First-principles data

Within DFT-HSE06, Ti on Hf's site next to interstitial H in monoclinic HfO2 [P21/c] (charge 0, spin 1/2, about C1 symmetry, nucleus: Hf with 7 O at 2.06 to 2.25 Å, 3.32 Å from the atom with the most spin) (remark: hardly checked against measurements for such a metal; the isotropic part lacks core polarization) is found to have a hafnium-177 hyperfine interaction tensor eigenvalue closest to zero of 8.85 MHz, a ¹⁷⁷Hf A-tensor eigenvalue of intermediate magnitude of 9.43 MHz and a largest-magnitude principal value of the ¹⁷⁷Hf hyperfine tensor of 9.63 MHz.